compound & space group & method & calculated energy band gap [eV] \\
\hline
CaAl$_2$Ge$_2$ & #62 & HSE06 & 0.00 \\
BaLa$_2$MnTeS$_4$ & #140 & HSE06 & 1.67 \\
Li$_3$Ta$_2$NbIr$_3$Ga$_3$ & #156 & HSE06 & 1.28 \\
Bi4CdS7 & P-3m1 & HSE06 & 1.35 \\